DFT results

Formula & Case & Theory & Remark & N$_{contacts}$/A for Pb(film)–V(electrode) [per nm²] & Shortest contact distance between film Pb and electrode V atoms [Å] & ⟨d⟩ of Pb(film)–V(electrode) contacts [Å] & N$_{contacts}$/A for Pb(film)–Sr(electrode) [per nm²] & Shortest contact distance between film Pb and electrode Sr atoms [Å] & Average length of interfacial contacts between Pb atoms of the film and Sr atoms of the electrode [Å] \\
\hline
short-circuited thin-film capacitor of (001)-oriented P4mm PbZr$_{0.5}$Ti$_{0.5}$O$_3$ contacted by the VO$_2$ planes of two SrVO$_3$(001) electrodes & 17 cation planes thick, ending in PbO, ordered alloy, cubic perovskite SrVO3 strained to fit the film, abrupt single-domain model, at the interface that the polarization points toward & r2SCAN+rVV10 & not checked against measurements & 25.2 & 3.28 & 3.28 & 6.3 & 3.63 & 3.63 \\